First-principles data

Ca₃Ag₈ (space group Im-3m), Ag-site Pd (6-fold site), site fraction 1/32 | HSE | calculated gap between filled and empty levels 0.000 eV
TiTa5W6 (space group Immm), (001) surface, 13.6 Å film | EAM (force field) | surface energy 2.28 J/m²
mercury selenide(001) slab (space group Pmmn), slab thickness = 12.8 Å | PBEsol+D3 (remark: doubtful: it includes the strain energy of another functional's geometry) | surface energy 0.42 J/m²
Ca₄AgAu₂Bi (space group R-3m) | GGA-PBEsol | formation energy -0.67 eV per atom